DFT results

We ran r2SCAN+rVV10 with HSE06 band edges on the Vac_Ba defect in Ba₃P₂Se₈ (P2₁/c) (Wyckoff position 4e at (0.42, 0.52, 0.33)) (remark: further charges may be stable) and found that its zero-phonon transition energy for electron capture by the q = -1 defect is 1.36 eV, its relaxation energy for electron capture in charge state -1 is 0.76 eV, its average phonon energy for electron capture in charge state -1 is 25 meV, its classical electron capture barrier for charge state -1 is 0.12 eV, its free-to-bound emission peak (radiative electron capture, initial q = -1) is 0.60 eV and its FWHM at 300 K of the luminescence from electron capture by a centre of charge -1 is 0.48 eV. When a (103)-oriented YbLiO₂ surface (I4₁/amd) (Li termination above O and O) is calculated with r²SCAN, the vertical relaxation of surface lithium (negative towards the centre of the slab) is -0.48 Å. When a (112)-oriented Ba₃SiO₅ surface (I4/mcm) (half a layer of Ba termination above O) is calculated with r²SCAN, the γ_surf is 0.78 J/m². We ran r2SCAN with HSE06 band edges on the Vac_Ta defect in TaLiO₂ (P6₃/mmc) and found that its unpaired electron count at charge +1 is 0.00, its unpaired electron count at charge 0 is 1 and its unpaired electron count at charge -1 is 2. We ran RPA+ on HSE06's orbitals on interstitial helium (Heᵢ) diffusion in α-quartz GeO₂ (net charge 0) (remark: this method missed its lab check) and found that its E_mig for diffusion along [0 0 1] is 0.16 eV. We ran r2SCAN+U on a random alloy of MgVAlO4 (I41/amd) and found that its average magnitude of the local V spin moment (atomic spheres) is 1.52 μ_B. When interstitial H in Ga2Al2As2O9 (Pbam) (in the growth that favours it most) is calculated with r2SCAN with HSE06 band edges, the energy of formation for net charge +1 with the electron chemical potential at the VBM is -1.76 eV and the energy of formation for net charge -1 with the electron chemical potential at the VBM is 5.35 eV. When O vacancy in CH10AlFN2O6P2 (Cmcm) (site 16h at 0.08 0.16 0.57) is calculated with r2SCAN+rVV10 with HSE06 band edges (remark: further charges may be stable), the (2+/+) double donor level above the valence band is 1.68 eV, the (2+/+) double donor level below the conduction band is 5.66 eV, the (+/0) donor level above the valence band is 2.76 eV and the (+/0) donor level below the conduction band is 4.58 eV. We ran HSE06 on the Li_Zn defect in In₂Zn₃Se₆ (R3) (remark: further charges may be stable) and found that its (0/−) acceptor level above the valence band is 0.35 eV and its (0/−) acceptor level below the conduction band is 1.53 eV. When the Hf_Al-Hᵢ complex in theta-Al₂O₃ is calculated with HSE06, the metastable (2+/+) double donor level above the valence band is 4.67 eV, the metastable (2+/+) double donor level below the conduction band is 1.90 eV, the metastable (+/0) donor level above the valence band is 2.18 eV and the metastable (+/0) donor level below the conduction band is 4.39 eV. We ran r2SCAN+rVV10 on the Vac_Ta[0] defect in 1T'-TaTe₂ (Wyckoff position 2a at (0, 0, 0), Ta-rich limit) and found that its defect formation energy is 2.61 eV. When the (10-11) surface of NdPt2B (P6222) (ending in NdPt over Pt) is calculated with r²SCAN, the work function φ is 3.29 eV.